Simulation summary

HISS predicts that the Cr–Au complex (Cr$_{\mathrm{i}}$–Au$_{\mathrm{Si}}$) in elemental silicon (Si) (net spin 3 μB at charge 0 and 4 μB at charge -1) (remark: from an extrapolated curve; such barriers missed their lab check, and real ones can be far lower) has an E$_b$,n (classical, CC diagram, q = 0 before capture) of 0.04 eV and a hole capture barrier E$_b$ (classical, CCD, initial charge state q = -1) of 1.87 eV.

HISS predicts that the Li–Al complex (LiZn–AlGa) in indium gallium zinc oxide (InGaZnO$_4$) in P2/m (with its cations ordered, net spin 1 μB at charge 0 and 0 μB at charge -1) (remark: the pair isn't bound at some charges; such barriers missed their lab check, and real ones can be far lower) has an E$_b$,n (classical, CC diagram, q = 0 before capture) of 0.40 eV.

r2SCAN meta-GGA gives W in an interstitial position (W$_{\mathrm{i}}$) in gallium monoarsenide (GaAs) (net spin 1 μB at charge +1 and 0 μB at charge 0) (remark: such barriers missed their lab check, and real ones can be far lower) an E$_b$,n (classical, CC diagram, q = +1 before capture) of 0.01 eV, a Marcus electron-capture barrier, q = +1 of 0.01 eV and a Marcus barrier for hole capture in charge state 0 of 0.44 eV.

HSE06 hybrid DFT predicts that a substitutional Fe impurity at the Zr site (FeZr) in monoclinic zirconium(IV) oxide (net spin 6 μB at charge +2 and 5 μB at charge +1) (remark: the host also self-traps holes; such barriers missed their lab check, and real ones can be far lower) has a hole capture barrier E$_b$ (classical, CCD, initial charge state q = +1) of 0.11 eV.

DD-r2SCAN gives Al on C's site in 4H-SiC in P63mc (on the hexagonal site of C, net spin 1 μB at charge 0 and 0 μB at charge -1, in a metastable form at charge -1) (remark: the same atoms are lower as another defect; such barriers missed their lab check, and real ones can be far lower) an E$_b$,n (classical, CC diagram, q = 0 before capture) of 0.89 eV, a Marcus electron-capture barrier, q = 0 of 0.85 eV and a Marcus barrier for hole capture in charge state -1 of 1.83 eV.

HSE06 hybrid DFT predicts that a substitutional Ca impurity at the Ga site (CaGa) in β-gallium sesquioxide in C2/m (on the Ga site with 6 O neighbours at a mean 2.00 Å, net spin 1 μB at charge 0 and 0 μB at charge -1) (remark: the host also self-traps holes; from an extrapolated curve; such barriers missed their lab check, and real ones can be far lower) has a hole capture barrier E$_b$ (classical, CCD, initial charge state q = -1) of 0.01 eV and a Marcus barrier for hole capture in charge state -1 of 0.03 eV.

HISS predicts that the H–Zr complex (H$_{\mathrm{i}}$–Zr$_{\mathrm{Si}}$) in alpha-quartz silicon(IV) oxide (net spin 1 μB at charge 0 and 0 μB at charge -1, in a metastable form at charge 0) (remark: one charge is never the lowest (negative U); the carrier moves to other atoms on the way, and a lower barrier may exist; one vibration describes it poorly; such barriers missed their lab check, and real ones can be far lower) has a hole capture barrier E$_b$ (classical, CCD, initial charge state q = -1) of 2.06 eV and a Marcus barrier for hole capture in charge state -1 of 0.32 eV.

DD-r2SCAN predicts that the Si–B complex (SiN–BSi) in β-trisilicon tetranitride (on the N site with 3 Si neighbours at a mean 1.74 Å, net spin 1 μB at charge -1 and 0 μB at charge -2, in a metastable form at charge -1) (remark: one charge is never the lowest (negative U); the same atoms are lower as another defect; such barriers missed their lab check, and real ones can be far lower) has an E$_b$,n (classical, CC diagram, q = -1 before capture) of 1.19 eV and a Marcus electron-capture barrier, q = -1 of 0.82 eV.

HISS gives the H–Ta complex (H$_{\mathrm{i}}$–Ta$_{\mathrm{Hf}}$) in hafnium zirconate (HfZrO$_4$) in Pc (net spin 1 μB at charge +1 and 0 μB at charge 0, in a metastable form at charge +1) (remark: one charge is never the lowest (negative U); a lower electronic state was found; one vibration describes it poorly; such barriers missed their lab check, and real ones can be far lower) an E$_b$,n (classical, CC diagram, q = +1 before capture) of 0.21 eV and a Marcus electron-capture barrier, q = +1 of 0.01 eV.